With r²SCAN+rVV10 on r²SCAN geometries, we obtain for interstitially incorporated Y in H-containing amorphous SiOCN (11% H) (mean over cells' lowest sites) (remark: not checked against measurements; the glass is a bond-switching model) a transition level above valence band (+3/+1) of 0.97 eV.
With harmonic transition-state theory on RPBE//rev-vdW-DF2, we obtain for the reaction CH3CH2I* → C2H5* + I* on Ir(111) precovered with 3.1 acac per nm² (1.61 nm² cell, acac: acetylacetonate) (remark: the layer has a lower arrangement that the search missed; the layer rearranges into a higher form than its reference, and a lower one may exist; the search may have missed a lower arrangement of the layer; further bonds break past the saddle) a log10 of the reaction probability per collision from the gas (300 °C, if the layer doesn't block it) of -29.3.
Calculations on a Zn atom (with a share of the trapped electrons; neighbours O at 1.93, 2.02 and 2.17 Å; nearest metal Zn at 2.43 Å; 1.61 Å from the defect) at an O vacancy with one H 2.6 Å away (charge -1; as H on metal; the missing O was bonded to 4 Zn; the metals nearest to the vacant site are Zn at 1.5 Å, Zn at 1.6 Å, Zn at 1.8 Å, Zn at 2.1 Å and Zn at 3.5 Å) in amorphous ternary oxide containing gallium and zinc in a mole ratio of 1 to 2 with LAK ΔSCF on r²SCAN geometries (remark: not checked against measurements; a learned potential made the glass; metals trap two of the electrons, and in HSE06 such forms are almost never as stable as charge +1; without the cell's charged background, about 0.2 eV higher per unit of positive charge) yield a core-level Zn 2p binding-energy shift (relative to its element's mean in the defect-free film) of -0.21 eV.
With harmonic transition-state theory on r²SCAN+rVV10//rev-vdW-DF2, we obtain for the reaction Ru(acac)3* → Ru(CH3C(O)CHC(CH2)O)(acac)2* + H* on Ru(0001) precovered with 23.9 B per nm² (1.59 nm² cell, acac: acetylacetonate) (remark: the same calculation in rev-vdW-DF2 missed its lab check on clean surfaces' barriers; the surface itself rearranges; the layer rearranges into a lower form than its reference; the search may have missed a lower arrangement of the layer; may be too fast, as any rise to the separated fragments isn't counted) a log10 of the forward rate constant in s⁻¹ (200 °C) of 0.2, a log10 of the forward rate constant in s⁻¹ (300 °C) of 2.4, a log10 of the forward rate constant in s⁻¹ (400 °C) of 4.0 and a log10 of the reaction probability per collision from the gas (300 °C) of -2.9.
With r2SCAN, we obtain for N trapped at a vacancy of Al in Ti2AlC (space group P63/mmc) (remark: not checked against measurements) a log10 of the vacancies per host atom needed to trap half of the N (100 °C) of -3.3, a log10 of the vacancies per host atom needed to trap half of the N (400 °C) of -2.5 and a log10 of the vacancies per host atom needed to trap half of the N (800 °C) of -2.0.
Calculations on silver atoms randomly occupying titanium lattice sites in TiSi2 (titanium disilicide) (space group Fddd, orthorhombic) (11.9 per 100 lattice sites, or 36% of the Ti sites) with PBEsol yield a density of 4.79 g/cm³ and a volume change from the perfect crystal with as many sites (uncertain by 0.5 points or more) of 5.1 %.
With ωB97M-V/SMD//B3LYP-D4, we obtain for the first intermediate in the aqueous cleavage of the Si-As bond of SiH2(OH)-AsH2 (a cluster model of arsenic-doped silicon) by acid hydrolysis with H3O⁺ (3 further explicit waters, etchant at 1 mol/L, associative path; at this point: with the bond whole) a Si-As Wiberg bond order (bond to the leaving group) of 0.81, an intrinsic atomic orbital charge on the central Si of 1.07 e and an intrinsic atomic orbital charge on the leaving As of 0.46 e.
Calculations on Al/Cu-terminated θ-CuAl2(101) with adsorbed cyclo[CH2CH2CH2CH2CH] with r²SCAN+rVV10//rev-vdW-DF2 (remark: the same calculation in rev-vdW-DF2 missed its lab check) yield a formation energy (against CH4(g) and H2(g)) of 3.91 eV.
With r2SCAN, we obtain for an O vacancy holding one H (charge +1) in non-crystalline In–Ga–Zn oxide with [In]:[Ga]:[Zn] = 1:4:1 (remark: not checked against measurements; a learned potential made the glass; with the core hole its sign may differ; some sites include a lasting rearrangement of the glass) a scatter (1σ) of the initial-state O 1s binding-energy shift (among 24 sites, each averaged over the O within 4 Å of the defect, relative to the same atoms without it) of 0.13 eV.
With r2SCAN, we obtain for a free-standing 0.43 nm thick (11-20) film of Al3Ir (space group P63/mmc) (2 atomic layers) a density of states at the Fermi level of 0.378 states/(eV atom).
With ωB97M-V//ωB97X-D3(BJ), we obtain for the product complex of the gas-phase ligand exchange TiI4 + Ga(CH3)3 → Ti(CH3)I3 + Ga(CH3)2I (singlet) (remark: not checked against measurements) an enthalpy at 298 K relative to the separated reactants of -52.7 kJ/mol.
With RPBE at r²SCAN's lattice, we obtain for B on Ge's site next to a vacancy of Si in zinc-blende SiGe (space group F-43m) (an ordered alloy, charge +1, C3v symmetry, local vibrational mode: the highest of 4, 2-fold degenerate) a harmonic wavenumber (64-site cell, one k-point) of 688 cm-1.